Computed values

With r2SCAN+D3(BJ), we obtain for ordered CaAl0.5Ga0.5AsO (Cm, #8) (remark: doubtful: it includes the strain energy of another functional's geometry) a ΔE_mix vs. P63mc CaAlAsO and P63mc CaGaAsO of 1.052 meV atom⁻¹.